DD-PBE0 predicts that oxygen vacancy in amorphous In–Ga–O (In:Ga = 3:1) (180-atom sample no. 1, Fermi level at the conduction band minimum, against ½O2) (remark: a learned potential made the glass; not checked against measurements) has a sum of the lowest formation energy and the long-range migration barrier, charge +2 of 3.36 eV.

hybrid DFT (HSE06) predicts that Cd substituting for Ga in monoclinic Ga2O3 (on the 4i site with 6 O neighbours at a mean 2.00 Å) (remark: may be too shallow; not checked against measurements) has a photoluminescence linewidth at room temperature for recombination of a conduction-band electron with the defect in charge state 0 of 0.55 eV.

r2SCAN+rVV10 gives a free-standing (011) film of 8 cation layers cut from polar orthorhombic (Pca21) Hf0.5Zr0.5O2 (polar axis c, Hf and Zr in alternate planes, at +3% biaxial strain, bare, faces named by its polarization as cut) (remark: not checked against measurements; the film left that phase as it relaxed, and what it became depends on the search) a vertical distance from cation layer 7 to cation layer 8, counted from the surface with positive bound charge of 1.031 Å.

DFT (r2SCAN) gives the face-centred cubic Ir(111) contact with a 7-atomic-layer hexagonal close-packed Ti(0001) interlayer (listed from the bottom up, matched at 16:13:16 surface cells, strained by up to 1.8%, each crystal's close-packed rows turned from the last one's by 14° then 14°, the two leads twinned) (remark: this method missed its lab check; an idealized interface) a work of adhesion between the Ti and the upper Ir of 5.65 J m-2.